Simulation summary

Task: estimate the scalar-relativistic r2SCAN result for the S + Au system (two neutral atoms in free space) (lowest electronic state found, positive when Au carries the partial positive charge).
Answer: dipole at 1.3 Å internuclear separation 1.43 D, dipole at 1.4 Å internuclear separation 1.63 D, dipole at 1.5 Å internuclear separation 1.80 D, dipole at 1.6 Å internuclear separation 1.95 D, dipole at 1.8 Å internuclear separation 2.20 D and dipole at 2 Å internuclear separation 2.36 D